Simulation summary

[r²SCAN] Ba9O25Pb16S14Se2Ti2Zr6 (Fmm2): calculated least direct gap = 0.69 eV